Simulation summary

Q: What does LAK on r²SCAN geometries give for an O atom (bonded to 3 In at 2.03 to 2.18 Å) in a-InGaZnO$_4$ at a low density of 5.53 g/cm³ (melt-quench model no. 5, without defects) (remark: such values missed their lab check; a learned potential made the glass)?
A: The ¹⁷O QCC (C_Q) is 3.79 MHz.